{"formula": "zircon-type LuVO4", "sg": "I4_1/amd, #141", "xc": "vdW-DF3-opt2", "E_form [eV atom⁻¹]": -3.17}
{"formula": "tetragonal UB4", "sg": "P4/mbm, #127", "xc": "BEEF-vdW", "remark": "in its own antiferromagnetic order", "net spin moment [μB/atom]": 0.00}